According to RPBE ΔSCF on r2SCAN+rVV10 geometries, a surface Ru atom (bonded to 6 Al and 4 Ru, and to Cl of the adsorbate; level with the adsorbate-free surface's top heavy atom; one of 3 alike) beside reacted SiCl4 (split into Cl2Si (on Ru) and 2 × Cl (on Al and Ru)) on bare RuAl (110) substrate (adsorption density 1.00 nm⁻²) (remark: its lab check passed, but had no case like this; other products may be lower) has a XPS chemical shift of Ru 3d5/2 from the substrate component of -0.03 eV.